Calculated properties

Task: estimate the transition-state theory on HSE06-D3(BJ)//r²SCAN+rVV10 result for the reaction O-H* + Ru(tmm)(CO)3 → O-Ru(CO)3(tmm·H)* (Ru(tmm)(CO)3 = tricarbonyl(trimethylenemethane)ruthenium) at a full inhibitor layer of trimethoxy(propyl)silane (bound by Si(nPr)(OMe)3 + H* → SiC5H13O2* + CH4O; 2.5 per nm²) on a-HfO2 with a surface OH coverage of 6.7 per nm² (A = 1.19 nm², P = 10 Pa) (remark: not checked against measurements; from a constrained structure, not a true saddle; one patch of a glass that a learned potential made; with estimated vibrations).
Answer: log10 of the rate constant from the adsorbed state in s⁻¹ at 250 °C -27.1